Relaxed structures from a DFT study of Al(N(CH3)2)3 adsorbed on Al-terminated RuAl(100) precovered with 1.9 chd per nm²

They can include metastable forms and reference structures, such as a clean host or a free molecule. Learned potentials proposed many of the starting structures, and made any amorphous part.

A slab (Al73C24H42N3Ru54), relaxed in rev-vdW-DF2 with the first 72 atoms held:
196
Lattice="12.6974 0 0 0 12.6974 0 0 0 35" pbc="T T F"
Al 0 0 6
Al 4.233 0 6
Al 8.465 0 6
Al 2.116 2.116 6
Al 6.349 2.116 6
Al 10.581 2.116 6
Al 0 4.233 6
Al 4.233 4.233 6
Al 8.465 4.233 6
Al 2.116 6.349 6
Al 6.349 6.349 6
Al 10.581 6.349 6
Al 0 8.465 6
Al 4.233 8.465 6
Al 8.465 8.465 6
Al 2.116 10.581 6
Al 6.349 10.581 6
Al 10.581 10.581 6
Ru 2.116 0 7.496
Ru 6.349 0 7.496
Ru 10.581 0 7.496
Ru 0 2.116 7.496
Ru 4.233 2.116 7.496
Ru 8.465 2.116 7.496
Ru 2.116 4.233 7.496
Ru 6.349 4.233 7.496
Ru 10.581 4.233 7.496
Ru 0 6.349 7.496
Ru 4.233 6.349 7.496
Ru 8.465 6.349 7.496
Ru 2.116 8.465 7.496
Ru 6.349 8.465 7.496
Ru 10.581 8.465 7.496
Ru 0 10.581 7.496
Ru 4.233 10.581 7.496
Ru 8.465 10.581 7.496
Al 0 0 8.993
Al 4.233 0 8.993
Al 8.465 0 8.993
Al 2.116 2.116 8.993
Al 6.349 2.116 8.993
Al 10.581 2.116 8.993
Al 0 4.233 8.993
Al 4.233 4.233 8.993
Al 8.465 4.233 8.993
Al 2.116 6.349 8.993
Al 6.349 6.349 8.993
Al 10.581 6.349 8.993
Al 0 8.465 8.993
Al 4.233 8.465 8.993
Al 8.465 8.465 8.993
Al 2.116 10.581 8.993
Al 6.349 10.581 8.993
Al 10.581 10.581 8.993
Ru 2.116 0 10.489
Ru 6.349 0 10.489
Ru 10.581 0 10.489
Ru 0 2.116 10.489
Ru 4.233 2.116 10.489
Ru 8.465 2.116 10.489
Ru 2.116 4.233 10.489
Ru 6.349 4.233 10.489
Ru 10.581 4.233 10.489
Ru 0 6.349 10.489
Ru 4.233 6.349 10.489
Ru 8.465 6.349 10.489
Ru 2.116 8.465 10.489
Ru 6.349 8.465 10.489
Ru 10.581 8.465 10.489
Ru 0 10.581 10.489
Ru 4.233 10.581 10.489
Ru 8.465 10.581 10.489
Al 4.224 8.469 11.946
Al 12.696 0.012 11.977
Al 2.1 2.112 11.963
Al 6.342 2.116 11.963
Al 10.6 2.117 11.963
Al 4.248 4.231 11.957
Al 8.455 4.244 11.979
Al 12.695 4.229 11.974
Al 2.114 6.345 11.956
Al 6.36 6.339 11.974
Al 10.576 6.351 11.97
Al 8.485 8.462 11.987
Al 12.686 8.456 11.971
Al 2.135 10.586 11.962
Al 6.346 10.586 11.976
Al 10.562 10.581 11.957
Al 4.24 12.694 11.965
Al 8.465 12.694 11.98
Ru 10.586 0.02 13.508
Ru 4.227 2.12 13.495
Ru 8.473 2.122 13.455
Ru 2.121 4.229 13.513
Ru 10.558 4.222 13.5
Ru 4.26 6.343 13.497
Ru 2.088 8.473 13.49
Ru 6.358 8.462 13.456
Ru 10.596 8.461 13.53
Ru 0.006 10.582 13.45
Ru 4.248 10.583 13.526
Ru 8.428 10.612 13.527
Ru 2.097 12.685 13.52
Ru 12.686 2.076 13.581
Ru 6.377 4.275 13.576
Ru 8.441 6.32 13.556
Ru 0.004 6.385 13.553
Ru 6.38 12.652 13.556
Al 6.367 2.113 14.713
Al 12.677 4.235 14.739
Al 2.144 6.37 14.748
Al 4.228 8.467 14.702
Al 10.566 10.594 14.703
Al 4.241 12.694 14.75
Al 2.115 2.096 14.773
Al 4.252 4.239 14.767
Al 10.562 6.341 14.763
Al 8.454 8.48 14.836
Al 2.106 10.565 14.837
Al 10.544 2.115 14.857
Al 8.487 0.076 15
Al 8.467 4.162 15.034
Al 6.353 6.444 15.015
Al 0 8.563 15.021
Al 6.351 10.489 15.04
Al 12.679 12.591 15.002
H 6.564 1.547 16.661
H 4.436 7.952 16.667
H 10.802 11.054 16.706
C 0.367 8.997 17.032
C 8.581 0.735 17.059
C 9.959 2.838 17.122
C 8.764 3.709 17.062
C 6.421 7.061 17.072
C 7.862 9.115 17.108
C 1.545 9.903 17.088
C 6.678 10.015 17.051
C 0.096 11.95 17.07
C 9.851 1.462 17.162
C 7.712 7.743 17.182
C 1.391 11.274 17.164
H 10.763 0.879 17.313
H 10.949 3.284 17.268
H 8.604 7.126 17.338
H 2.543 9.483 17.25
H 8.858 9.539 17.277
H 2.282 11.893 17.316
C 7.355 1.568 17.463
H 9.002 4.688 17.518
C 5.219 7.928 17.479
H 0.647 8.014 17.453
H 6.947 10.99 17.496
C 11.603 11.072 17.499
H 0.129 0.204 17.625
H 6.442 6.104 17.617
H 8.639 12.491 17.629
H 6.681 3.607 17.75
H 11.022 9.008 17.828
H 4.628 9.987 17.826
C 7.621 3.036 17.853
C 5.546 9.376 17.88
C 11.939 9.621 17.881
H 6.82 1.068 18.29
H 4.659 7.437 18.295
H 11.067 11.548 18.338
H 7.884 3.055 18.927
H 5.851 9.367 18.944
H 12.255 9.618 18.942
H 10.465 3.143 20.231
H 9.368 4.455 20.731
C 10.296 3.914 21.012
H 11.127 4.634 20.964
H 0.411 3.144 21.534
H 1.304 4.692 21.54
H 9.182 1.573 21.691
H 8.108 2.887 22.236
C 1.015 3.817 22.16
N 10.19 3.329 22.336
C 9.084 2.394 22.431
H 1.952 3.283 22.42
N 0.282 4.215 23.348
H 9.038 1.94 23.431
Al 11.297 3.706 23.696
H 1.377 6.007 23.684
C 1.065 5.081 24.211
H 1.991 4.583 24.564
H 8.705 3.964 24.926
H 0.484 5.381 25.096
N 10.727 3.57 25.386
C 9.344 3.741 25.793
H 12.637 3.141 26.175
H 8.944 2.83 26.285
C 11.599 3.285 26.512
H 9.232 4.575 26.516
H 11.287 2.364 27.045
H 11.593 4.108 27.257
